Simulation summary

FeSe2Zr6 [P-62m] | HSE12 | density of states within about 0.4 eV of the Fermi level 0.377 states/eV per atom
Cu2GeLa2SiZn4 [Pmm2], superlattice with 1/1 periodicity | PET-OMat-S (machine-learned potential) | formation energy -0.44 eV per atom
N2ScY [P4/mmm], superlattice with 1/1 periodicity | revTPSS | volume 13.2 Å³ per atom
MoSe2Te2Ti [P3m1] | r2SCAN+rVV10 | volume 24.1 Å³ per atom
SnHgSe2, sheet | r2SCAN+D3(BJ) (remark: doubtful) | electron affinity 4.32 eV
VAu2 [Immm] | DFT (PBEsol) | density 15.52 g/cm³ | mean distance to the nearest neighbour 2.747 Å | lattice constant a 3.170 Å | lattice constant b 3.566 Å | lattice constant c 8.421 Å | mean distance from Au to its 12 nearest neighbours 2.845 Å
CaGeMgN4Si [I-4], superlattice with 1/1 periodicity | BLYP | hole mass (harmonic mean over directions) 1.400 m_e
B2PuRh3 [P6/mmm] | HISS | density of states within about 0.4 eV of the Fermi level 0.284 states/eV per atom | spin polarisation near the Fermi level 42.10 % | largest spin moment on one atom 5.225 μB
Se3TaTe [Ama2] | PET-MAD-S 1.6 (machine-learned potential) | formation energy -0.50 eV per atom
Co2HfMn2Zn [Imm2], superlattice with 1/1 periodicity | DFT (PBEsol) (remark: not the ground state) | mean distance from Co to its 6 nearest neighbours 2.396 Å
La2Ir3NiP4 [P-4m2] | MACE-MPA-0 (machine-learned potential) | volume 17.0 Å³ per atom
AgBi [Pmma] | rSCAN | density of states within about 0.4 eV of the Fermi level 0.404 states/eV per atom
Nd2CdHg [P4/mmm], 1 + 1 superlattice | HISS (remark: doubtful: the cells may be in different spin or electronic states, so their differences needn't come from the stated change) | net magnetic moment 1.91 μB per atom
wolframite-type MgMoO4 | DFT (PBEsol) | mean electron effective mass 1.80 electron masses
AuO2P [Pm] | HSE06+D3 | calculated band gap 0.92 eV
VMoNi4 [Pmmm], 1 + 1 superlattice | DFT (PBEsol) | density of states within about 0.4 eV of the Fermi level 0.791 states/eV per atom | shear modulus (Hill average) 102.3 GPa | Young's modulus (Hill average) 269.7 GPa | Poisson's ratio (Hill average) 0.319 | longitudinal speed of sound in a polycrystal 6.458 km/s | transverse speed of sound in a polycrystal 3.330 km/s